Computed values

La6Sc3Pd2Ir10Sb9 [C222], close pair / optPBE-vdW / density of states within about 0.4 eV of the Fermi level: 0.679 states/eV per atom
Ag15In4Bi [P4/mmm], Vac_{In}[0] (site 1 of 2), simulation box of 40 atoms / mBEEF / density of states within about 0.4 eV of the Fermi level: 0.295 states/eV per atom